Calculated properties

1. HfTaWC in P6̄m2: PW91 mean density of states in a window of roughly ±0.2 eV centred on EF 0.894 states/eV per atom
2. DyFeCo₄ in P6̄m2, (0001) biaxial strain, ε = +0.5%: DFT-PBEsol mean density of states in a window of roughly ±0.2 eV centred on EF 2.081 states/eV per atom, spin polarization near the Fermi level -80.11 %, maximum site-projected spin moment 4.591 μ_B, E_strain 0.615 meV per atom, average in-plane stress (σxx + σyy)/2 (tensile > 0) 1.185 GPa
3. TaN in P63/mmc: r2SCAN+SOC mean density of states in a window of roughly ±0.2 eV centred on EF 0.143 states/eV per atom
4. ZrAl2Sn in Pmm2, +2% uniaxial strain along [100], other dimensions held: WC mean density of states in a window of roughly ±0.2 eV centred on EF 0.441 states/eV per atom
5. Bi₂RuAlO₆ in Fm3̄m: DFT-r2SCAN mean density of states in a window of roughly ±0.2 eV centred on EF 0.319 states/eV per atom, spin polarization near the Fermi level -87.32 %
6. InNaO in P4/mmm: r2SCAN+rVV10 mean density of states in a window of roughly ±0.2 eV centred on EF 0.193 states/eV per atom
7. MoNbS₄ in P6̄m2, (0001) plane strained biaxially by +2.4%, remaining dimensions unchanged: GFN1-xTB (tight binding) mean density of states in a window of roughly ±0.2 eV centred on EF 0.779 states/eV per atom, E_strain 10.32 meV per atom, average in-plane stress (σxx + σyy)/2 (tensile > 0) 3.730 GPa
8. NbWSSe₃ in P3m1, (0001) biaxial strain, ε = -1%: GFN1-xTB (tight binding) (remark: doubtful: it relaxed to a cell whose proportions differ from the given one's by over 8%) mean density of states in a window of roughly ±0.2 eV centred on EF 0.799 states/eV per atom, E_strain 1.735 meV per atom, average in-plane stress (σxx + σyy)/2 (tensile > 0) -1.685 GPa
9. CsCl-type NiTi: DFT (LDA) mean density of states in a window of roughly ±0.2 eV centred on EF 1.310 states/eV per atom, Fermi-surface average of vF 3.607 10⁵ m/s
10. HgSnSiO in R3m: DFT-PBE mean density of states in a window of roughly ±0.2 eV centred on EF 0.135 states/eV per atom
11. GaAlNAs in Pmm2, +0.75% uniaxial strain along [100]: DFT (LDA) (remark: doubtful) mean density of states in a window of roughly ±0.2 eV centred on EF 0.156 states/eV per atom
12. WTiCAl in R3m: DFT-r2SCAN mean density of states in a window of roughly ±0.2 eV centred on EF 0.600 states/eV per atom, Fermi-surface average of vF 3.383 10⁵ m/s
13. PbGe in I4̄m2: DFT-PBE mean density of states in a window of roughly ±0.2 eV centred on EF 0.474 states/eV per atom, Fermi-surface average of vF 12.27 10⁵ m/s
14. WN in P6₃/mmc, (0001) biaxial strain, ε = -1.5%: DFT (LDA) mean density of states in a window of roughly ±0.2 eV centred on EF 0.312 states/eV per atom
15. Pb₂MgFeO₄ in Pmmm: DFT-PBE mean density of states in a window of roughly ±0.2 eV centred on EF 0.237 states/eV per atom, spin polarization near the Fermi level -46.10 %, maximum site-projected spin moment 2.941 μ_B
16. Sc4BN5 in R-3m: DFT-PBE mean density of states in a window of roughly ±0.2 eV centred on EF 0.013 states/eV per atom